Computed values

PBE predicts that CaAl2HfO6 (space group Imm2) has a calculated band gap of 4.25 eV.
r²SCAN predicts that LiSbSe2 (space group Pmmm) has an energy relative to the I41/amd ordering of 50.66 meV per atom.
r2SCAN+rVV10 gives W2Ta2S5Se3 (space group P3m1) an electronic DOS in a window of about ±0.4 eV centered on the Fermi energy of 0.328 states/eV per atom.
PET-OMAD-S (machine-learned potential) predicts that AuScO2 (space group R-3m) has an atomic volume of 13.5 Å³ per atom.